Simulation summary

Q: What does rev-vdW-DF2 give for Ru(C$_6$H$_6$)/RuSi(110) (CsCl-type, Ru/Si-terminated)?
A: The shortest Ru–Si bond length between adsorbate and surface is 2.37 Å, the shortest Ru_ads–Ru_surf distance is 2.87 Å, the longest intra-adsorbate Ru-C bond length is 2.26 Å and the longest carbon-carbon bond length in the adsorbate is 1.43 Å.